La3Y3Au4Zn2 (space group I4/mmm); vdW-DF-C09 (remark: doubtful: it includes the strain energy of another functional's geometry); excess enthalpy over a mechanical mixture of P4/mmm Y3Au2Zn and P4/mmm La3Au2Zn 24.08 meV per atom